With HSE06 + Boltzmann transport with a constant mean free path, we obtain for L12 HfRh3 (r²SCAN geometry) (remark: the same calculation in r2SCAN missed its lab check) a nH(295 K) from the magnitude of the mean Hall coefficient of 3.86 ×10²² cm⁻³ and a 295 K Hall mobility per nm of MFP of 2.01 cm²/Vs.
With r2SCAN with spin–orbit coupling + Boltzmann transport with a constant mean free path, we obtain for Heusler Cu2HfAl (r²SCAN geometry) (remark: the same calculation in r2SCAN missed its lab check) a nH(295 K) from the magnitude of the mean Hall coefficient of 2.78 ×10²² cm⁻³ and a 295 K Hall mobility per nm of MFP of 1.90 cm²/Vs.
Calculations on intermetallic LuNiSn (Pnma) (crystal structure from r2SCAN, cell edges b, a, c in order of increasing length) with HSE06 + Boltzmann transport with a constant mean free path (remark: the same calculation in r2SCAN missed its lab check) yield a nH(295 K) from the magnitude of the mean Hall coefficient of 3.19 ×10²² cm⁻³ and a 295 K Hall mobility per nm of MFP of 1.14 cm²/Vs.
Calculations on intermetallic LaAuSn (P63mc) (r²SCAN geometry) with HSE06 + Boltzmann transport with a constant mean free path (remark: the same calculation in r2SCAN missed its lab check; its Fermi surface is small, so slight doping could change this greatly) yield a nH(295 K) from the magnitude of the mean Hall coefficient of 0.290 ×10²² cm⁻³ and a 295 K Hall mobility per nm of MFP of 0.936 cm²/Vs.
Calculations on strontium silver antimonide (SrAg4Sb2) (R-3m) (r²SCAN geometry) with PBEsol + Boltzmann transport with a constant mean free path (remark: the same calculation in r2SCAN missed its lab check; the mean Hall coefficient's sign depends on the scattering that is assumed) yield a nH(295 K) from the magnitude of the mean Hall coefficient of 0.552 ×10²² cm⁻³ and a 295 K Hall mobility per nm of MFP of 2.28 cm²/Vs.
Calculations on beta-MgAgSb (r²SCAN geometry) with r2SCAN with spin–orbit coupling + Boltzmann transport with a constant mean free path (remark: the same calculation in r2SCAN missed its lab check) yield a nH(295 K) from the magnitude of the mean Hall coefficient of 0.805 ×10²² cm⁻³ and a 295 K Hall mobility per nm of MFP of 1.08 cm²/Vs.
Calculations on Pt5ZnAs (P4/mmm) (r2SCAN structure) with r2SCAN with spin–orbit coupling + Boltzmann transport with a constant mean free path (remark: the same calculation in r2SCAN missed its lab check) yield a nH(295 K) from the magnitude of the mean Hall coefficient of 1.01 ×10²² cm⁻³ and a 295 K Hall mobility per nm of MFP of 3.69 cm²/Vs.
With PBEsol + Boltzmann transport with a constant mean free path, we obtain for intermetallic Y4PdGa12 (Im-3m) (r²SCAN geometry) (remark: the same calculation in r2SCAN missed its lab check) a nH(295 K) from the magnitude of the mean Hall coefficient of 0.696 ×10²² cm⁻³ and a 295 K Hall mobility per nm of MFP of 3.36 cm²/Vs.